Simulation summary

r²SCAN+rVV10 gives the band of the C-H stretch of CH bonded to two C and Zr (5 modes per cell) at the reacting site after the step O-SiMe3* + ZrCp(NMe2)3 → O-Zr(C5H5)(NMe2)2* + SiMe3(NMe2) (earlier: SiMe3(NMe2) binds at O-H and loses NMe2 as HNMe2) on alpha-cristobalite SiO<sub>2</sub> (101) surface carrying 4.9 × 10¹⁴ single silanols/cm² (computational cell 1.6 nm² in area) (remark: such values missed their lab check in r2SCAN+rVV10; the product may have lower forms) a harmonic wavenumber (intensity-weighted mean) of 3228 cm-1, an anharmonic wavenumber (Morse estimate) of 3103 cm-1 and a harmonic wavenumber with D in place of H of 2401 cm-1.